r2SCAN+rVV10 run on NiVSe2 (#14) finished: mean Bader charge (Ni) = 0.04 e, mean Bader charge (V) = 1.26 e, mean Bader charge (Se) = -0.65 e
r2SCAN run on Sc2Ni2Ge (#71) finished: mean Bader charge (Sc) = 1.52 e, mean Bader charge (Ni) = -1.04 e, mean Bader charge (Ge) = -0.97 e
r2SCAN+rVV10 run on Cs2AgCmBr6 (#225) finished: mean Bader charge (Cs) = 0.88 e, mean Bader charge (Ag) = 0.56 e, mean Bader charge (Cm) = 1.90 e, mean Bader charge (Br) = -0.70 e
r2SCAN run on Ba2IrF8 (#12) finished: mean Bader charge (Ba) = 1.75 e, mean Bader charge (Ir) = 2.19 e, mean Bader charge (F) = -0.71 e
r2SCAN+U run on SrLaFeSnO6 (#7) finished: mean Bader charge (Sr) = 1.62 e, mean Bader charge (La) = 2.16 e, mean Bader charge (Fe) = 1.94 e, mean Bader charge (Sn) = 2.53 e, mean Bader charge (O) = -1.37 e
r2SCAN run on Sc3Ni4Zn (#166) finished: mean Bader charge (Sc) = 1.49 e, mean Bader charge (Ni) = -1.10 e, mean Bader charge (Zn) = -0.07 e
r2SCAN run on NiPdCuGa (#119) finished: mean Bader charge (Ni) = -0.07 e, mean Bader charge (Pd) = -0.54 e, mean Bader charge (Cu) = 0.10 e, mean Bader charge (Ga) = 0.50 e
r2SCAN run on barium platinate (#185) finished: mean Bader charge (Ba) = 1.64 e, mean Bader charge (Pt) = 1.44 e, mean Bader charge (O) = -1.03 e